| Crystal | Case | Method | Remark | Scissile Cl–Cl bond length in the transition-state geometry [angstrom] |
|---|---|---|---|---|
| Si0.5Ge0.5(100)(2×1) with two H per dimer (one on each atom) | etch step Cl2(g) → Cl (on the site's neighbour Ge) + Cl (on the site's own Si), with the surface's Si-Ge parted (the first reaction of Cl2 near the Si-Si back bond of (*Ge)(*GeH)(*Si)SiH), at a site with one Si that starts bonded to H at 1.49, Si at 2.36, Ge at 2.40 and Ge at 2.45 Å, 1.22 nm² cell | r2SCAN+rVV10 | one random arrangement of the alloy | 2.28 |